## UNa2I6 (R-3)
r²SCAN+rVV10 results
nearest neighbours (U–I): 3.02 Å
nearest neighbours (Na–I): 3.17 Å

## La$_3$NiN (Pnma)
DFT-r2SCAN results
interband ε2 (0.5 eV): 60
interband ε2 (0.75 eV): 46
interband ε2 (1 eV): 35
interband ε2 (1.25 eV): 26
interband ε2 (1.5 eV): 16
interband ε2 (2 eV): 15